DFT results

* gaseous Ni(MeCp)2, name: bis(methylcyclopentadienyl)nickel: ωB97M-V//ωB97X-D3(BJ) weight of C-centered 2p orbitals in the vertical-ionization hole orbital 72 %, weight of Ni-centered 3d orbitals in the vertical-ionization hole orbital 26 %, RMS radius of the vertically ionized orbital 2.2 angstrom
* the gas-phase reaction InEt3 + H2S → InEt2(SH) + C2H6: transition-state theory on ωB97M-V//PBE0-D3(BJ) (remark: not checked against measurements; the barrier from the reactants' complex may be much higher) log10 of the rate per molecule in s⁻¹ at a co-reactant partial pressure of 100 Pa and 200 °C -2.0, log10 of the rate per molecule in s⁻¹ at a co-reactant partial pressure of 100 Pa and 300 °C -1.3, log10 of the rate per molecule in s⁻¹ at a co-reactant partial pressure of 100 Pa and 400 °C -0.8
* F(ads) on bare TiN(100), atomic adsorption, surface coverage 0.86 /nm²: RPBE (remark: the same calculation in r2SCAN+rVV10 missed its lab check) ΔE_ads (negative means binding) -5.14 eV, E(adsorbate/surface) − E(surface) − ½E(F2) -4.16 eV
* amorphous In-Ga-Zn oxide (In:Ga:Zn = 10:1:1), In atom (bonded to 6 O at 2.12 to 2.30 Å), defect-free, quenched sample 3: LAK on r2SCAN geometries (remark: such values missed their lab check, which had only other elements; a learned potential made the glass) ¹¹⁵In C_Q -141 MHz
* the reaction SiHN(C(CH3)(NCH3))(CH3)* → Me-amd* + SiH* on Ni/Si-terminated NiSi(111), Me-amd: N,N'-dimethylacetamidinate: harmonic transition-state theory on optB88-vdW//rev-vdW-DF2 (remark: the same calculation in rev-vdW-DF2 missed its lab check on barriers; the saddle has no imaginary mode on a rigid slab) log10 of the backward rate constant in site⁻¹ s⁻¹ at 300 °C and unit coverages 4.4
* gaseous TeMeBr, name: bromo(methyl)tellurium: ωB97M-V//ωB97X-D3(BJ) E(cation//cation) − E(cation//neutral) -0.05 eV, anion energy change on optimisation from the neutral molecule's geometry -1.06 eV
* clean tungsten (110) surface, MoOCl4 adsorbed on a full inhibitor layer of trimethoxy(propyl)silane (bound by Si(nPr)(OMe)3 → SiC5H13O2* + CH2O* + ½ H2; 2.0 per nm²), at a gas pressure of 10 Pa, in a 1.48 nm² simulation cell: transition-state theory on rev-vdW-DF2//r2SCAN+rVV10 (remark: not checked against measurements; each molecule is taken to wait as the bound ion; the adsorbed precursor is ionized, so this holds only at about one per cell; with estimated vibrations) base-10 logarithm of the equilibrium fractional coverage of the intact adsorbate at 400 °C, without reactions 0.0
* amorphous indium gallium zinc oxide with an atomic ratio of In:Ga:Zn = 2:3:1, O atom (bonded to 2 Ga and 1 Zn; 2.98 Å from the defect) at an O vacancy holding two H (charge 0; as two H on metals; the missing O was bonded to 1 In and 2 Ga; nearest metals Ga at 1.8 Å, In at 2.1 Å, Ga at 2.5 Å, Zn at 3.3 Å and Ga at 3.4 Å): LAK on r2SCAN geometries (remark: such values missed their lab check; a learned potential made the glass) ¹⁷O quadrupolar coupling constant C_Q 5.07 MHz
* clean (111) surface of silver, etch step HCl(g) → Cl (on 3 Ag) + H (on 3 Ag) (HCl breaking its H-Cl bond), lateral cell area of 1.15 nm²: rev-vdW-DF2//r2SCAN+rVV10 (remark: not checked against measurements) pre-reaction adsorption energy, negative for a bound state -0.17 eV, ΔE_rxn (separated reactants → product) -0.58 eV
* O-site N dopant in amorphous InGaZnO (In/Ga/Zn = 1/3/2), first coordination shell of the O site before defect formation: Ga 1.85 Å, In 2.06 Å, In 2.12 Å, Zn 2.47 Å: DD-PBE0 (remark: a learned potential made the glass; not checked against measurements, and a related check on crystals missed; one site in one model) E_CBM - E(+/-) 1.88 eV, E(+/-) - E_VBM 2.20 eV
* dimer-reconstructed Si(100)-(2×1) surface with each dimer atom capped by one F, etch step (*Si)2(*SiF)Si• + CH3F(g) → (*Si)2(*SiF)SiF + CH3(g) (the dangling bond taking F from CH3F), lateral cell area of 1.18 nm²: rev-vdW-DF2//r2SCAN+rVV10 (remark: not checked against measurements) pre-reaction adsorption energy, negative for a bound state -0.40 eV, reaction energy from the separated reactants to the separated products -0.68 eV, reaction energy from the separated reactants to the adsorbed products, before desorption -0.82 eV, E_des of the gaseous product 0.15 eV
* hydrogen interstitial (H_i) in a-In-Ga-Zn-O with In:Ga:Zn = 1:3:6, sample #8, 154 atoms: HSE06 (relaxed in HSE06) (remark: a learned potential made the glass; the activation energy is too high, to judge by measurements) long-range diffusion barrier relative to the most stable site, q = +1 1.27 eV
* (0001) face of AlN with three quarters of its outermost aluminum atoms bound to NH2 and the remainder to NH3, C atom (in C5HF6O2, which has no bond to the surface; bonded to O and 2 C; one of 2 alike) of reacted hexafluoroacetylacetone (enol) (split into C5HF6O2 (with no bond to the surface) and H (on N)), at a coverage of 1.00/nm²: HSE06 ΔSCF on r2SCAN+rVV10 geometries (remark: its lab check passed, but had no case like this; the slab has an unscreened polarization field; the slab's own field lowers the top's lines by roughly 0.55 eV against the substrate's; other products may be lower) C 1s XPS binding energy referred to the vacuum level of the surface before adsorption and calibrated to a single measured peak 291.13 eV
* isolated neutral Cd–La diatomic system, energies in the center-of-mass system, collision at zero impact parameter, lowest state found: scalar-relativistic ωB97M-V (remark: not checked against measurements) classical turning point at 1000 eV 0.732 angstrom, classical turning point at 3000 eV 0.529 angstrom
* amorphous indium gallium zinc oxide with an atomic ratio of In:Ga:Zn = 2:1:1, In atom (neighbours O at 2.07, 2.08, 2.12 and 2.25 Å; nearest metal Ga at 2.96 Å; 2.14 Å from the defect) with the most spin in its sphere at an O vacancy (charge +1; the missing O was bonded to 2 In and 1 Ga; nearest metals Ga at 1.8 Å, In at 2.1 Å, In at 2.4 Å, In at 2.8 Å and Ga at 3.4 Å): HSE06 on r2SCAN geometries (remark: a learned potential made the glass; this form is never the stable one in HSE06) site-projected s spin magnetisation (PAW sphere) 0.077 electrons, p component of the local spin magnetization in the PAW sphere 0.067 electrons, d-orbital spin population in the atom's PAW sphere 0.011 electrons
* gas-phase dissociative electron attachment e⁻ + CuCp(C2Me2) → Cu(C2Me2) + Cp⁻, C2Me2: 2-butyne: PBE0-D3(BJ)//ωB97X-D3(BJ) (remark: not checked against measurements) thermodynamic energy threshold E_thr at 0 K 1.73 eV